- Zr2In (space group P63/mmc), neutral H interstitial, 36-atom cell, Zr-rich: PET-MAD-S 1.6 (machine-learned potential) formation energy E_f -0.48 eV
- Ni8Ge (space group I4/mmm), neutral Ni vacancy (next to 2 Ge and 10 Ni), 27-atom cell: BEEF-vdW (remark: doubtful) net spin magnetisation per cell 7.198 μB
- rhombohedral Ca3Ag2Al7 (space group R-3m), Pd substitutional on Ag, sublattice concentration 1/8: HSE substitution energy E_sub -1.61 eV
- 2H-YCuO2 (space group P63/mmc), Ag substitutional on Cu, sublattice concentration 1/8: r²SCAN substitution energy E_sub 0.56 eV
- monoclinic Ag2HgSiS3Se(010) surface (space group Cm), 7.9 Å thick film: PET-MAD-S 1.6 (machine-learned potential) E_surf 0.29 J/m^2
- trigonal Sc3Pt2 (space group P-3m1): GGA-PBEsol lowest ω_opt(Γ) (< 0 if imaginary) 95.33 cm⁻¹
- orthorhombic ordered Ta0.75Nb0.25W (space group Pmmm): DFT-LDA ΔH_f -0.09 eV atom⁻¹
- monoclinic Ba4Bi2O (space group P21/m), neutral O vacancy defect, 28-site supercell: r²SCAN net spin magnetisation per cell 0.001 μB, largest atomic spin magnetic moment 0.048 μB
- In5Ga2As7 (space group R3m), Ge substituting for Ga (site 1 of 2), 16.7% Ge: r²SCAN (remark: doubtful: the k-mesh, or the interpolation on it, may be too coarse) average distance from the dopant site to its 4 nearest neighbors 2.569 angstrom
- Pd4Au3Sn2 (space group C2/m), (001) surface, 8.4 Å film: r²SCAN E_surf 1.25 J/m^2
- Ti3MnRh2 (space group P4/mmm), neutral Ti-on-Mn antisite, 24-atom cell: r²SCAN N(E) within ~0.4 eV of E_F 0.781 states/eV per atom
- orthorhombic CdSnAsSb (space group I212121): r²SCAN a 6.317 angstrom, lattice constant b 6.387 angstrom, unit-cell parameter c 12.52 angstrom
- Cs2K4I5Br (space group Amm2): r²SCAN ΔH_f -1.85 eV atom⁻¹
- monoclinic Ge4C(110) surface (space group C2/m), 3.6 Å thick film: BEEF-vdW N(E) within ~0.2 eV of E_F 0.225 states/eV per atom
- monoclinic Hf2ZrPd4Si4 (space group C2/m), neutral Si self-interstitial, 33-atom cell, μ_i = μ_i(pure element): MACE-MPA-0 (machine-learned potential) formation energy E_f 2.55 eV
- 4H-NbSe2, Br substitutional on Se (site 1 of 4), sublattice concentration 1/24: r2SCAN+D3(BJ) N(E) within ~0.4 eV of E_F 0.707 states/eV per atom
- tetragonal CaNiCN(100) surface (space group P4/nmm), 10.3 Å thick film: r²SCAN computed energy band gap 0.00 eV
- Sc2RuZn4 (space group P4/nmm), (100) surface, 6.7 Å film: HSE computed energy band gap 0.00 eV
- orthorhombic Ba2Sr3Pd(100) surface (space group Immm), 8.8 Å thick film: r2SCAN+rVV10 work function Φ 2.51 eV
- Ag4CdHgBr8 (space group Amm2): PET-OMAD-S (machine-learned potential) ΔH_f -0.53 eV atom⁻¹
- orthorhombic Cu2SiSe2S (space group Cmc21): HSE computed energy band gap 1.98 eV
- monoclinic AgZnBi (space group C2/m), neutral Ag-on-Bi antisite defect, 24-site supercell: MS-PBEl N(E) within ~0.4 eV of E_F 0.314 states/eV per atom
- B2 ScPt(110) surface, 13.8 Å thick film: r2SCAN+SOC (remark: doubtful: it includes the strain energy of another functional's geometry) E_surf 1.24 J/m^2
- La3YNi14 (space group R3m): GGA-PBEsol total magnetic moment per atom 0.11 μB/atom
- monoclinic SnPt3S2Se6 (space group Pm), 2D form, 1 ML: MS-B86bl (remark: doubtful) electron affinity 4.38 eV
- α-Bi, Be substitutional, sublattice concentration 1/32: HSE (remark: doubtful) substitution energy E_sub 1.76 eV
- trigonal MnTe2 (space group P-3m1), Fe substitutional on Mn, sublattice concentration 1/9: DFT-LDA (remark: doubtful: it includes the strain energy of another functional's geometry) substitution energy E_sub 0.16 eV
- orthorhombic MgCdHgS3 (space group Imm2): GGA-PBEsol computed energy band gap 0.99 eV
- orthorhombic Mg4La2PdPt (space group Amm2): GGA-PBEsol ΔH_f -0.59 eV atom⁻¹
- cubic NiSbTe(001) surface (space group P213), 6.3 Å thick film: DFT-LDA N(E) within ~0.2 eV of E_F 0.816 states/eV per atom
- BaB2GeO6 (space group R-3), Ga substituting for Ge, 1 in 7: HSE (remark: doubtful: it includes the strain energy of another functional's geometry) substitution energy E_sub 2.33 eV
- hexagonal La4MnOSe6 (space group P63mc): HSE computed largest gap near E_F 2.587 eV, computed highest occupied to lowest unoccupied eigenvalue gap 2.587 eV, largest atomic spin magnetic moment 4.452 μB